DFT results

HSE06 run on orthorhombic CoBiSe (Pmn2_1, orthorhombic), at the lattice parameters of CoBiTe finished: frequency of the lowest Γ-point optical mode (negative values denote imaginary frequencies) = 78.73 cm-1